Calculated properties

a Ge vacancy near the interface of SiO2 on Si0.5Ge0.5(001) strained to Si, 6.2 Å into the Si0.5Ge0.5 from interface 2, at a site bonded to 2 Ge + 2 Si, Fermi level at the VBM of Si0.5Ge0.5, against Ge / HISS (remark: one site in one model; not converged with the cell's size; not checked against measurements) / formation energy (q = +1): 4.01 eV / formation energy (q = -1): 4.35 eV / formation energy (q = -2): 5.05 eV
the reaction Ni(acac)2(g) + 1/3 Si3H8(g) → NiSi(s) + 2 Hacac(g) + 1/3 H2(g), Hacac: acetylacetone (enol), acac: acetylacetonate / RPBE//rev-vdW-DF2 (remark: this method missed its lab check, putting depositions too far uphill) / E_elec(products) − E_elec(reactants): -1.63 eV / ΔrG at 200 °C, pi = 1 bar for every gas: -2.27 eV / ΔrG at 300 °C, pi = 1 bar for every gas: -2.41 eV / ΔrG at 400 °C, pi = 1 bar for every gas: -2.55 eV
a-InGaZnO (In:Ga:Zn = 1:3:6), Zn atom (bonded to 4 O; 3.47 Å from the defect) (the higher in shift of 2 such) at an O vacancy holding one H (charge -1; as H on metal; the missing O was bonded to 1 Ga and 3 Zn; nearest metals Zn at 1.5 Å, Ga at 1.7 Å, Zn at 2.0 Å, Zn at 2.3 Å and Ga at 3.5 Å) / DFT (r2SCAN) (remark: not checked against measurements; a learned potential made the glass; metals trap two of the electrons, and in HSE06 such forms are almost never as stable as charge +1; without the cell's charged background, about 0.2 eV higher per unit of positive charge; with the core hole its sign may differ) / initial-state chemical shift of the Zn 1s binding energy from its mean in the defect-free film: 0.11 eV / Zn 1s binding energy shift without final-state effects, relative to the same atom in the absence of the defect: -0.14 eV
ZrN(100), initially unterminated, after 2.4 N/nm² were exchanged for 2 O each, removal of one surface atom as NO(g), 0.84 nm² cell / r²SCAN+rVV10 (remark: not checked against measurements; a rebuilt layer, which a real surface needn't reach; an upper bound) / E_rem, lowest value among the sites found, any ligands sourced from the surface: 8.69 eV
vanadium trialuminide [I4/mmm], D022 structure / DFT (r2SCAN) / net Bader charge of Al on the site with 4 V and 8 Al nearest neighbors: 0.13 e / net Bader atomic charge of Al, site with 8 Al plus 4 V nearest neighbors: -0.04 e / net Bader charge of V on the site with 12 Al nearest neighbors: -0.05 e
BaF2 [Fm-3m], fluorite-type structure, in tension along [111], other stresses relaxed / DFT (r2SCAN) / length of the most stretched Ba–F bond at 12.5% tensile strain: 2.989 Å / length of the most stretched Ba–F bond at 15% tensile strain: 3.073 Å / length of the most stretched Ba–F bond at 17.5% tensile strain: 3.164 Å / length of the most stretched Ba–F bond at 20% tensile strain: 3.257 Å
amorphous In-Zn oxide (In:Zn = 1:3), O atom (bonded to 1 In and 3 Zn; 2.51 Å from the defect) at an O vacancy with one H 2.1 Å away (charge -1; as H on metal; the missing O was bonded to 2 In and 2 Zn; the metals nearest to the vacant site are Zn at 1.7 Å, In at 2.0 Å, Zn at 2.3 Å, In at 2.6 Å and Zn at 2.6 Å) / LAK on r²SCAN geometries (remark: such values missed their lab check; a learned potential made the glass; it may ionize in a larger cell; metals trap two of the electrons, and in HSE06 such forms are almost never as stable as charge +1; the sign means little, as η is near 1) / NQCC C_Q for ¹⁷O: -2.68 MHz
amorphous Ga2O3, O atom (bonded to 3 Ga; 3.48 Å from the defect) at an O vacancy (charge 0; the missing O was bonded to 3 Ga; nearest metals Ga at 1.4 Å, Ga at 1.5 Å, Ga at 2.8 Å, Ga at 3.2 Å and Ga at 3.3 Å) / DFT (r2SCAN) (remark: such values missed their lab check; a learned potential made the glass) / NQCC C_Q for ¹⁷O: 4.43 MHz / electric field gradient asymmetry parameter: 0.37
hydroxylated α-Al2O3(0001), with 5.1 terminal OH and 5.1 bridging OH per nm², etch step *Al + *OH + HI(g) → *Al-I + H2O(g) (HI turning OH into H2O), 1.37 nm² cell / r²SCAN+rVV10 (remark: the saddle covers only a later part of the step; the saddle may be that of another motion) / Al-I distance at the transition state (a bond that the reaction forms): 3.61 Å / O-H distance at the transition state (a bond that the reaction forms): 1.02 Å / scissile I–H bond length in the transition structure: 2.23 Å / scissile O–Al bond length in the transition structure: 1.86 Å
GaAs(110) fully covered with Ga–OH and As–H groups (one adsorbate per top-layer Ga or As), band of the symmetric C-H stretch of CH3 bonded to Si (3 modes per cell) at the reacting site after the step O-H* + SiMe3(NMe2) → O-SiMe3* + HNMe2, 1.4 nm² cell / r²SCAN+rVV10 (remark: not checked against measurements; the product may have lower forms) / IR intensity per cell from the dynamic dipole normal to the surface: 1.0 km/mol
α-Ga2O3 (R-3c) with 1.56 % of the Ga atoms substituted by Hf, i.e. 6.5×10²⁰ Hf per cm³, periodic array of neutral dopants, at the undoped r2SCAN lattice, no spin-orbit coupling / DFT (r2SCAN) (remark: not checked against measurements) / shift of the valence band maximum on doping, referenced to the host atomic cores: -0.028 eV / VBM spectral weight: 97 % / proportion of the VBM wavefunction residing on Hf: 0.0 % / host-core-aligned shift of the conduction band minimum (CBM) with doping: 0.021 eV / Bloch character retained by the conduction band edge: 99 % / Hf character of the CBM: 0.3 %
monoclinic ZrO2 (001) surface without adsorbates, etch step *ZrF3 + HF(g) → *ZrF3-F + H (on 1 F) (HF splitting its H-F bond; once the site has reacted with 3 HF), 1.07 nm² cell / RPBE//r²SCAN+rVV10 (remark: not checked against measurements; other bonds change too; the product isn't quite the equation's; the surface is metastable, as it has a lower form) / reverse barrier: 0.43 eV
reaction SiCl* → Cl* + Si* on Ru/Si-terminated CsCl-type RuSi(110) precovered with 6.2 P per nm², 0.97 nm² cell / r²SCAN+rVV10//rev-vdW-DF2 (remark: the same calculation in rev-vdW-DF2 missed its lab check on clean surfaces' barriers; the barrier may be too high, as the path starts above the reactants' lowest state; the surface itself rearranges) / activation energy (Ea) relative to the adsorbed reactant state: 1.09 eV / difference in gas-referenced transition-state energy between the covered and clean surfaces (covered − clean): 0.51 eV
indium monophosphide, In-site Mg next to P-site Se, in its lowest form at each charge / DD-r²SCAN / lowest principal value of the force dipole tensor at defect charge q = 0 (positive when it dilates the crystal): 1.2 eV / middle principal value of the elastic dipole tensor Pij at q = 0 (positive = expands the crystal): 1.8 eV / largest principal value of the elastic dipole tensor in charge state 0 (positive for lattice expansion): 1.8 eV
bare Ru(0001), C atom (in C7H9; bonded to H and 2 C, and to Ru of the surface; one of 4 alike) of the adsorbed product of the step Ru(EtCp)2 → Ru(EtCp)* + EtCp*, coverage 0.99 per nm² / r²SCAN+rVV10 (remark: the product may have lower forms) / r(C-H): 1.08 Å / shortest C-C bond distance: 1.43 Å / C-C bond length (max): 1.47 Å / adsorbate–surface C–Ru bond length: 2.21 Å / height relative to the topmost heavy atom of the surface before adsorption: 2.2 Å
the reaction RhCl(CO)2* → RhCl(CO)* + CO* on Si-terminated MnP-type RhSi(011) (axes b < a < c) precovered with 20.2 Rh per nm², 1.58 nm² cell / optB88-vdW//rev-vdW-DF2 (remark: the same calculation in rev-vdW-DF2 missed its lab check on clean surfaces' barriers; the surface itself rearranges; the clean surface's value is doubtful) / difference in gas-referenced transition-state energy between the covered and clean surfaces (covered − clean): -1.66 eV
Rh [Fm-3m], cleavage through a sheet of Sc on Rh sites in the (111) plane, 4.0 Sc per nm² or 1 per 4 primitive cells of the plane, neutral cell, cut between atomic planes 2.19 Å apart / r²SCAN+rVV10 on r²SCAN geometries (remark: not checked against measurements; r2SCAN probably overstates the clean faces' magnetism) / relaxed W_sep (total for the two surfaces): 5.11 J/m^2
the aqueous cleavage of the Si-Si bond of SiH(OH)2-SiH3 (a cluster model of silicon) by HF with H3O⁺, 3 further explicit waters, etchant at 1 mol/L, its parts already together, an alternative to the lowest path found, associative path / LC-ωPBE-D3(BJ)/SMD//B3LYP-D4 (remark: this method missed its lab check) / Gibbs free energy barrier at 25 °C (largest rise from the reactants or any preceding minimum): 122.1 kJ/mol
3C-SiC [F-43m], interstitial H next to interstitial H, 3C polytype, charge 0, Cs symmetry, atom: the defect's H nearest to C, with 1 C and 1 Si as neighbours / DFT (r2SCAN) / valence angle ∠(C–H–Si): 167 degrees
Si3H8 on Co/Si-terminated CoSi(100) with 8.5 preadsorbed Cl atoms/nm², 1.17 nm² cell / rev-vdW-DF2 (remark: this method missed its lab check on clean surfaces; the surface itself rearranges; it may split as it lands) / energy of adsorption (negative = exothermic): -0.40 eV
a-InGaZnO (In:Ga:Zn = 1:1:2), Ga atom (bonded to 4 O; 2.67 Å from the defect) at an O vacancy holding one H (charge +1; as H on metal; the missing O was bonded to 1 Ga and 3 Zn; nearest metals Zn at 1.8 Å, Zn at 1.8 Å, Zn at 2.2 Å, Ga at 2.7 Å and Zn at 3.3 Å) / HSE06 on r²SCAN geometries (remark: such values missed their lab check; a learned potential made the glass) / ⁷¹Ga quadrupolar coupling constant C_Q: -25.4 MHz
aluminium nitride, Al-site Ga next to an Al vacancy defect, net spin 2 μB at charge -1 and 1 μB at charge -2 / hybrid DFT (HSE06) / ΔQ (-1/-2): 1.22 amu^½ Å / maximum atomic displacement between charge states -1 and -2: 0.11 Å
tungsten hemicarbide [P-31m], W-site Cr, rich limits set by the pure elements or spontaneous vacancies, ignoring other compounds / DFT (r2SCAN) (remark: not checked against measurements) / solution energy of Cr under W-rich conditions, relative to bulk Cr: -0.06 eV / solution energy of Cr under C-rich conditions, relative to bulk Cr: -0.10 eV
reaction SiH3CH3* → SiH2CH3* + H* on Si-terminated IrSi(011) (axes b < a < c) precovered with 8.9 CH3 per nm², 1.57 nm² cell / harmonic transition-state theory on RPBE//rev-vdW-DF2 (remark: the layer rearranges into a lower form than its reference; the layer has a lower arrangement that the search missed; counts from the reactant's rearranged layer; the top may be too high, as its layer is in a higher form than the reactant's; the reactant is unbound in this method, so this means little) / log10(kf/s⁻¹) at 200 °C: -20.3 / log10(kf/s⁻¹) at 300 °C: -14.8 / log10(kf/s⁻¹) at 400 °C: -11.0